Calculated properties

Crystal  Space group  System  Method  Remark  ΔE_sub [eV]
WMo2SnS8  P-6m2  Br substituting for S (site 1 of 4), 1 in 24  r2SCAN+D3(BJ)  -  1.79
HgNiF₆  R-3, rhombohedral  Ga atom occupying a Hg lattice site, site fraction 1/4  DFT-PBEsol  -  -4.16
GaCd₂AgTe₄  I-42m, tetragonal  Ge atom occupying a Ga lattice site, site fraction 1/4  r2SCAN+D3(BJ)  -  1.55
IrKS₂  R3m, rhombohedral  As atom occupying a S lattice site (site 1 of 2), site fraction 1/14  rev-vdW-DF2  -  1.74
lithium hexahydridoplatinate(IV)  Fm-3m, cubic  Ga atom occupying a Pt lattice site, site fraction 1/8  DFT (LDA)  doubtful: it includes the strain energy of another functional's geometry  5.16
Al₃Pt₄MgCa₂  P-4m2, tetragonal  Pb atom occupying a Mg lattice site, site fraction 1/4  DFT-HSE06  -  1.36
CrScMgS₄  Imma, orthorhombic  Ti atom occupying a Sc lattice site, site fraction 1/4  DFT-HSE06  -  1.33
L12 TaRh3  Pm-3m  Pd substituting for Ta, 1 in 8  DFT-HSE06  -  4.02
VRb₂As₂  Ibam, orthorhombic  Bi atom occupying a vanadium lattice site, site fraction 1/6  DFT (LDA)  doubtful: it includes the strain energy of another functional's geometry  0.75
RhMoNbTa  F-43m, cubic  Ag atom occupying a Rh lattice site, site fraction 1/8  MS-B86bl  doubtful: it includes the strain energy of another functional's geometry  1.94
SnRhZr  P-62c, hexagonal  Bi atom occupying a Sn lattice site, site fraction 1/12  optB88-vdW  doubtful: it includes the strain energy of another functional's geometry  0.92
B₆C  R-3m, rhombohedral  Ge atom occupying a B lattice site (next to 1 C), site fraction 1/48  PET-OMat-S (machine-learned potential)  doubtful: the cell isn't fully relaxed  2.41